First-principles data

[r2SCAN+U] RbBa23Co7O36(NO4) (Pm): volume = 17.1 Å³ per atom
[r2SCAN+U ΔSCF, scaled to measurement] LaCl3 (Cmcm): estimated energy of Ce³⁺'s lowest 4f-5d absorption = 3.71 eV